First-principles data

Formula; Space group; Case; Functional; Remark; Result
HfZr2AlN; Cmcm; -; r²SCAN; -; "density 7.752 g/cm³; mean distance to the nearest neighbour 2.384 Å; lattice constant a 3.354 Å; lattice constant b 11.56 Å; lattice constant c 8.886 Å; mean distance from Hf to its 2 nearest neighbours 2.282 Å"
NbV₅MoMn; Amm2, orthorhombic; -; r²SCAN; -; "density of states within about 0.4 eV of the Fermi level 1.068 states/eV per atom; energy of mixing from Nb6MoMn and V6MoMn in the Cmmm structure 31.38 meV/atom"
scheelite-type neodymium(III) arsenate; -; (001) face, 5.7 Å thick layer; PET-OMat-S (machine-learned potential); -; surface energy 0.65 J/m2
half-Heusler YbPdBi; -; (110) face, 7.0 Å thick layer; MACE-MPA-0 (machine-learned potential); -; surface energy 0.83 J/m2
In2PSb; Pm; Cd substituting for In (site 4 of 6), 1 in 12; GGA-PBEsol; doubtful; substitution energy 0.41 eV
LiYCu2P2; P-3m1; (10-10) surface, 13.6 Å film; BEEF-vdW; -; density of states within about 0.2 eV of the Fermi level 0.102 states/eV per atom
MgPtIn; -; slab model of the (110) surface, ≈11-Å-thick layer; TM; -; density of states within about 0.2 eV of the Fermi level 0.497 states/eV per atom
Ti₃Sb; Pm-3m, cubic; (111) face, 4.7 Å thick layer; r²SCAN; -; "mean distance to the nearest neighbour 2.761 Å; distance between the film's outermost nuclei 2.967 Å; shortest distance between two atoms 2.693 Å"
TaNbN; P-3m1, trigonal; (10-10) face, 10.7 Å thick layer; GGA-PBEsol; -; surface energy 3.27 J/m2
BaFe2F8; C2; neutral Fe vacancy, 33-atom cell; GGA-PBEsol; -; "net spin moment of the cell 2 μB; largest spin moment on one atom 3.845 μB"
Rh3Ni; Pmmm; -; HSEsol; -; calculated band gap 0.00 eV
CrNi₅Zn₄; P4/mmm, tetragonal; (110) face, 5.5 Å thick layer; GGA-PBEsol; doubtful; net magnetic moment 0.13 μB/atom